DFT results

formation of solid Ti$_{5}$Si$_{3}$ via 5 Ti(N(CH$_{3}$)$_{2}$)4(g) + 12 SiHCl$_{3}$(g) → Ti$_{5}$Si$_{3}$(s) + 9 SiCl$_{4}$(g) + 20 CH$_{3}$NCH$_{2}$(g) + 16 H$_{2}$(g)
functional: optB88-vdW//rev-vdW-DF2
remark: this method missed its lab check, putting depositions too far uphill
ΔE$_{el}$ for the reaction: 28.03 eV
thermodynamic driving force as ΔG of reaction at 200 °C, each gas at 1 bar: 6.90 eV
thermodynamic driving force as ΔG of reaction at 300 °C, each gas at 1 bar: 3.24 eV
thermodynamic driving force as ΔG of reaction at 400 °C, each gas at 1 bar: -0.44 eV

amorphous InGaZnO4 (cooled at 3 K/ps), O atom (bonded to 2 Ga and 1 Zn; 2.89 Å from the defect) at an O vacancy (charge +2; the missing O was bonded to 1 In and 1 Ga; nearest metals In at 2.3 Å, Zn at 2.9 Å, Ga at 3.1 Å, In at 3.2 Å and In at 3.3 Å)
functional: r2SCAN
remark: such values missed their lab check; a learned potential made the glass; includes a lasting rearrangement of the glass
¹⁷O quadrupolar coupling constant C_Q: 5.21 MHz
asymmetry η$_{Q}$ of the quadrupole coupling tensor: 0.32